When a neutral Al vacancy (V_{Al}) (site 2 of 2) in monoclinic Al4C3NTi8 in P2/m (32-atom cell, chemical potentials of the pure elements) is calculated with SCAN+rVV10 (remark: doubtful: it includes the strain energy of another functional's geometry), the formation energy E_f is 3.4 eV.
We ran r2SCAN on a neutral Ge-on-Zn antisite (4-fold site) in Sr2Zn3Ga4Ge in P-4m2 (30-atom cell, from the pure elements) and found that its formation energy E_f is 0.0 eV.
We ran HSE06 on a neutral Si vacancy (V_{Si}) (site 2 of 2) in orthorhombic NiSi3Zr2 in Fmmm (24-atom cell, chemical potentials of the pure elements) (remark: doubtful: it includes the strain energy of another functional's geometry) and found that its formation energy E_f is 2.2 eV.
We ran PBEsol on a neutral Pt vacancy (V_{Pt}) (site 2 of 4) in tetragonal AuCu2Pt9 in P4/mmm (48-atom cell, chemical potentials of the pure elements) and found that its formation energy E_f is 1.7 eV.
When a neutral In-on-As antisite (site 7 of 7) in In7AlPAs7 in Pmm2 (32-atom cell, from the pure elements) is calculated with PBEsol, the formation energy E_f is 2.0 eV.
When a neutral B vacancy (V_{B}) in tetragonal B4H16LiY in P-42m (44-atom cell, chemical potentials of the pure elements) is calculated with PET-OMat-S (machine-learned potential) (remark: doubtful: it includes the strain energy of another functional's geometry), the formation energy E_f is 2.2 eV.
When neutral antisite Ca on the Sn sublattice (Ca_{Sn}) in tetragonal Ca2SnZn in P4/mmm (32-atom cell, chemical potentials of the pure elements) is calculated with PBEsol, the formation energy E_f is 1.8 eV.
We ran PET-MAD-S 1.6 (machine-learned potential) on a neutral Mg vacancy (V_{Mg}) in tetragonal CuMg2Sc2 in I4/mmm (25-atom cell, chemical potentials of the pure elements) and found that its formation energy E_f is 1.3 eV.
We ran PBEsol on a neutral Ca vacancy (V_{Ca}) (7-fold site) in monoclinic Al4Ca5 in C2/m (36-atom supercell, Al-rich conditions) and found that its formation energy E_f is 2.2 eV.
When a neutral S self-interstitial (S_{i}) in monoclinic NbS7SeW3 in Cm (24-atom cell, chemical potentials of the pure elements) is calculated with r²SCAN+D3(BJ)-ATM (remark: doubtful: the cells may differ in a second way, such as a distortion that only some of them made, so their differences needn't come from the stated change), the formation energy E_f is 2.4 eV.
We ran r²SCAN+rVV10 on a neutral B vacancy (site 1 of 3) in Al2B5N7 in Cm (42-atom cell, from the pure elements) (remark: doubtful: it includes the strain energy of another functional's geometry) and found that its formation energy E_f is 7.5 eV.
When a neutral P vacancy (V_{P}) (site 5 of 5) in monoclinic AsIn6P5 in Pm (24-atom cell, chemical potentials of the pure elements) is calculated with SevenNet-0 (machine-learned potential), the formation energy E_f is 1.8 eV.
When a neutral Al vacancy (V_{Al}) (next to 10 Al and 2 Ge) in tetragonal Al8Ge in I4/mmm (27-atom supercell, Ge-rich conditions) is calculated with SCAN+rVV10 (remark: doubtful: it includes the strain energy of another functional's geometry), the formation energy E_f is 0.6 eV.
When neutral antisite Nb on the Rh sublattice (Nb_{Rh}) in cubic AuNb6Rh in Pm-3 (32-atom cell, chemical potentials of the pure elements) is calculated with r²SCAN+D3(BJ), the formation energy E_f is 1.0 eV.
We ran HSE06 on neutral antisite vanadium on the W sublattice (8-fold site) in rhombohedral Ti2V2W3 in R-3m (28-atom cell, chemical potentials of the pure elements) (remark: doubtful: it includes the strain energy of another functional's geometry) and found that its formation energy E_f is 0.2 eV.
When neutral antisite Sr on the Ba sublattice (Sr_{Ba}) in trigonal BaLi2Sb2Sr in P-3m1 (24-atom cell, chemical potentials of the pure elements) is calculated with r²SCAN+D3(BJ) (remark: doubtful: it includes the strain energy of another functional's geometry), the formation energy E_f is 0.2 eV.